Compound	Space group	System	Theory	Remark	Surface energy [J/m²]
Pd8AgZn2	C2/m, No. 12	(100)-oriented surface, 13.1 Å film	DFT (r2SCAN)	-	1.69
Ba3MoO6	C2/m, No. 12	(010)-oriented surface, 9.1 Å film	BEEF-vdW	doubtful: it includes the strain energy of another functional's geometry	0.83